Task: estimate the DD-RSH-CAM, with the vacuum from r2SCAN result for the (100) surface of ZnIn2Se4 (space group I-4) (against: water).
Answer: ionization energy (IE) calculated with the DD-RSH-CAM hybrid functional 7.21 eV and depth of the DD-RSH-CAM conduction band minimum below the vacuum level 4.81 eV

Task: estimate the DD-RSH-CAM, with the vacuum from r2SCAN result for the (1 0 0) face of orthorhombic potassium niobium oxide.
Answer: ionization energy (IE) calculated with the DD-RSH-CAM hybrid functional 6.34 eV and depth of the DD-RSH-CAM conduction band minimum below the vacuum level 1.96 eV